tetragonal TaCo₂Ga (space group P4/mmm)
functional: SCAN
energy of formation: -0.27 eV/atom

Pd3TeS3Se2 (space group P3m1)
functional: rev-vdW-DF2
energy of formation: -0.31 eV/atom

rhombohedral TiPt₂Al₄ (space group R-3m)
functional: OFR2
remark: doubtful: it includes the strain energy of another functional's geometry
energy of formation: -0.88 eV/atom

Hf4CrCN4 (space group I4mm)
functional: LAK
remark: doubtful: it includes the strain energy of another functional's geometry
energy of formation: -1.49 eV/atom